According to PBEsol, Pb4SnS5 (R-3m) has a V/N of 25.3 Å³/atom.